Computed values

SnGeTeSe in Cm, No. 8 (4/4 SL) was studied in PBE, where its average distance between Te and its 3 nearest neighbours equals 2.967 Å and its average distance between Se and its 3 nearest neighbours equals 2.794 Å.